Simulation summary

LAK on r2SCAN geometries gives an O atom (of a hydroxyl; neighbours In at 2.18 Å (which has 5 O), In at 2.26 Å (4 O); H at 0.975 Å; 0.98 Å from the defect) at interstitial H (charge -1; as a hydroxyl; nearest metals Ga at 2.4 Å, In at 2.5 Å, Zn at 2.6 Å, In at 2.6 Å and Ga at 3.5 Å) in a-InGaZnO4 obtained at a quenching rate of 3 K ps⁻¹ (remark: such values missed their lab check; a learned potential made the glass; metals trap two of the electrons, and in HSE06 such forms are almost never as stable as charge +1; includes a lasting rearrangement of the glass) a nuclear quadrupole coupling constant C_Q of ¹⁷O of -6.04 MHz and an electric field gradient asymmetry parameter of 0.66.